compound	space group	system	theory	remark	result
Al4Cr3MnB4	Cm	-	DFT (PBEsol)	-	density of states within about 0.4 eV of the Fermi level 0.571 states/eV per atom; energy of mixing from MnAlB and CrAlB in the Cmmm structure 1.682 meV/atom
V3NbTa2N6	P-6	neutral niobium-on-tantalum antisite (Nb_Ta) (site 1 of 2), supercell of 36 atoms	r2SCAN meta-GGA	-	density of states within about 0.4 eV of the Fermi level 0.246 states/eV per atom
YRh2NiSi2	Imma	-	HSE06 hybrid DFT	-	density of states within about 0.4 eV of the Fermi level 0.270 states/eV per atom
TaTi3C2N2	R-3m	-	HSE06 hybrid DFT	-	density of states within about 0.4 eV of the Fermi level 0.299 states/eV per atom
In2ZnPdIr2Ti2Hf	Amm2	-	MS-PBEl	-	density of states within about 0.4 eV of the Fermi level 0.504 states/eV per atom
Mn5B2Ge	Fmmm	sulfur incorporated on the boron sublattice (S_B), substitution level 1/8	DFT (PBEsol)	-	density of states within about 0.4 eV of the Fermi level 0.897 states/eV per atom; spin polarisation near the Fermi level 17.80 %; net spin moment of the cell 30.86 μB; largest spin moment on one atom 1.703 μB
CuNi2PdSc4	R-3m	cadmium incorporated on the palladium sublattice (Cd_Pd), substitution level 1/4	r²SCAN+SOC	-	density of states within about 0.4 eV of the Fermi level 0.664 states/eV per atom
PdTi3	Pm-3n	niobium incorporated on the titanium sublattice (Nb_Ti), substitution level 1/24	HSE06 hybrid DFT	-	density of states within about 0.4 eV of the Fermi level 0.835 states/eV per atom
Pd7MgAs2Te2	I4/mmm	phosphorus incorporated on the arsenic sublattice (P_As), substitution level 1/4	r2SCAN meta-GGA	-	density of states within about 0.4 eV of the Fermi level 0.390 states/eV per atom
Cu3AsSe4	I-42m	Cr substituting for As, 1 in 4	r2SCAN meta-GGA	-	density of states within about 0.4 eV of the Fermi level 0.422 states/eV per atom; spin polarisation near the Fermi level 6.07 %; net spin moment of the cell 2.067 μB; largest spin moment on one atom 2.726 μB
Sr2Cu4GaSn3	P-4m2	-	MS-B86bl	-	density of states within about 0.4 eV of the Fermi level 0.418 states/eV per atom
AgNi7B4	Imma	pair in the middle configuration	SCAN+rVV10	-	density of states within about 0.4 eV of the Fermi level 0.565 states/eV per atom
IrCr3	Pm-3n	molybdenum incorporated on the iridium sublattice (Mo_Ir), substitution level 1/8	TM	-	density of states within about 0.4 eV of the Fermi level 1.312 states/eV per atom
W5Nb4Ta	P4/mmm	neutral tungsten vacancy defect (Vac_W) (site 1 of 3), supercell of 40 atoms	DFT (PBEsol)	-	density of states within about 0.4 eV of the Fermi level 0.753 states/eV per atom
CoMnB2	Pmc21	-	DFT (PBEsol)	-	density of states within about 0.4 eV of the Fermi level 0.714 states/eV per atom; spin polarisation near the Fermi level -28.72 %; largest spin moment on one atom 1.555 μB
MgY3Pd2CuAl2	Amm2	-	rMS-RPBEl	-	density of states within about 0.4 eV of the Fermi level 0.620 states/eV per atom
Ti2AlC MAX phase	P63/mmc	Ir substituting for Al, 25% Ir	DFT (PBEsol)	-	density of states within about 0.4 eV of the Fermi level 0.474 states/eV per atom
GaZn2Ag	R3m	indium incorporated on the zinc sublattice (In_Zn) (site 1 of 2), 25% In doping	HISS	doubtful: the k-mesh, or the interpolation on it, may be too coarse	density of states within about 0.4 eV of the Fermi level 0.288 states/eV per atom
Al2CuPt	Fm-3m	-	DFT (PBEsol)	-	density of states within about 0.4 eV of the Fermi level 0.214 states/eV per atom
Zr2SeS	Imma	-	DFT (PBEsol)	-	density of states within about 0.4 eV of the Fermi level 0.615 states/eV per atom
YLaS2	R-3m	neutral sulfur vacancy defect (Vac_S), supercell of 28 atoms	HSE06 hybrid DFT	-	density of states within about 0.4 eV of the Fermi level 0.415 states/eV per atom
YAsO	Cm	-	r2SCAN meta-GGA	-	density of states within about 0.4 eV of the Fermi level 0.134 states/eV per atom
C15 V2Ta	Fd-3m	-	N12	-	density of states within about 0.4 eV of the Fermi level 1.350 states/eV per atom
Ni8PtCoFe2	P2/m	zinc incorporated on the iron sublattice (Zn_Fe), substitution level 1/4	HISS	-	density of states within about 0.4 eV of the Fermi level 0.219 states/eV per atom; spin polarisation near the Fermi level -21.47 %; net spin moment of the cell 27.89 μB; largest spin moment on one atom 3.421 μB
Ni6Ge2Si	P-62m	Pt substituting for Ni (13-fold site), 1 in 18	vdW-DF3-opt2	-	density of states within about 0.4 eV of the Fermi level 0.347 states/eV per atom
Y2Pd6Sb3	P31m	Sn substituting for Sb, 1 in 9	r2SCAN meta-GGA	-	density of states within about 0.4 eV of the Fermi level 0.410 states/eV per atom
Rb2NaHgF6	Fm-3m	O substituting for F, 1 in 24	DFT (PBEsol)	-	density of states within about 0.4 eV of the Fermi level 0.520 states/eV per atom
Sc5SbTe5	P-1	neutral tellurium vacancy defect (Vac_Te) (site 2 of 3), supercell of 33 atoms	r²SCAN+SOC	-	density of states within about 0.4 eV of the Fermi level 0.475 states/eV per atom
PdBaSbO6	P312	-	DFT (PBEsol)	-	density of states within about 0.4 eV of the Fermi level 0.639 states/eV per atom
Zr7As4	P-1	neutral zirconium vacancy defect (Vac_Zr) (site 3 of 8), supercell of 44 atoms	DFT-LDA	-	density of states within about 0.4 eV of the Fermi level 0.714 states/eV per atom
Co5V3	Cmmm	-	DFT (PBEsol)	-	density of states within about 0.4 eV of the Fermi level 1.147 states/eV per atom; spin polarisation near the Fermi level 0.80 %; largest spin moment on one atom 0.085 μB
nickel monosilicide	Pmmn	tin incorporated on the silicon sublattice (Sn_Si), substitution level 1/16	DFT (PBEsol)	doubtful: the cells may differ in a second way, such as a distortion that only some of them made, so their differences needn't come from the stated change	density of states within about 0.4 eV of the Fermi level 0.311 states/eV per atom